{"formula": "Co2Cu2Pd12S7", "sg": "P-43m, No. 215", "xc": "r2SCAN", "remark": "the magnetic order is undecided", "net spin moment [μ_B/atom]": 0.00}
{"formula": "CaCo5Mn2", "sg": "P-3m1, No. 164", "xc": "r2SCAN", "remark": "the magnetic order is undecided", "net spin moment [μ_B/atom]": 2.02}
{"formula": "NbRuTe6W", "sg": "Cm, No. 8", "xc": "r2SCAN+rVV10", "net spin moment [μ_B/atom]": 0.00}
{"formula": "AlInSSe2", "sg": "I41/amd, No. 141", "xc": "r2SCAN+rVV10", "net spin moment [μ_B/atom]": 0.00}
{"formula": "Os2V", "sg": "I41/amd, No. 141", "xc": "r2SCAN", "net spin moment [μ_B/atom]": 0.00}
{"formula": "BCLi", "sg": "F-43m, No. 216", "xc": "r2SCAN", "net spin moment [μ_B/atom]": 0.00}
{"formula": "Cu3LiMn5O12", "sg": "P2/m, No. 10", "xc": "r2SCAN+U", "net spin moment [μ_B/atom]": 0.71}
{"formula": "O2SrY", "sg": "Pca21, No. 29", "xc": "r2SCAN", "net spin moment [μ_B/atom]": 0.00}
{"formula": "Cu3Cr2F17", "sg": "P2/c", "xc": "r2SCAN+U+rVV10", "net spin moment [μ_B/atom]": 0.00}
{"formula": "GeMoO5", "sg": "P4/nmm, No. 129", "xc": "r2SCAN+rVV10", "net spin moment [μ_B/atom]": 0.00}
{"formula": "Hf4NiB", "sg": "P21/m", "xc": "r2SCAN", "net spin moment [μ_B/atom]": 0.00}
{"formula": "LiReO4", "sg": "I-43m", "xc": "r2SCAN", "net spin moment [μ_B/atom]": 0.00}
{"formula": "Fe2GeO5", "sg": "P42/mbc, No. 135", "xc": "HSE06", "net spin moment [μ_B/atom]": 0.00}
{"formula": "Ge2In2Te5", "sg": "P-31m, No. 162", "xc": "r2SCAN+rVV10", "net spin moment [μ_B/atom]": 0.00}
{"formula": "Al2MgSe4", "sg": "P-3m1, No. 164", "xc": "r2SCAN", "net spin moment [μ_B/atom]": 0.00}
{"formula": "BaF11FeMn3", "sg": "R3c, No. 161", "xc": "HSE06", "net spin moment [μ_B/atom]": 0.62}